First-principles data

formula; space group; case; method; remark; surface energy [J/m2]
Fe₃Ni₂(001) surface; C2/m; 16.5 Å thick layer; EAM (force field); -; 1.94
ordered Sn₀.₅Si₀.₅C(112̄0) surface; P6₃mc; 8.4 Å thick layer; r2SCAN; doubtful: it includes the strain energy of another functional's geometry; 1.86
9R-zinc sulfide(112̄0) surface; -; 5.6 Å thick layer; PET-OMat-S (machine-learned potential); -; 0.41
InBi; P4/nmm; (100) surface, 7.3 Å film; PBEsol; -; 0.48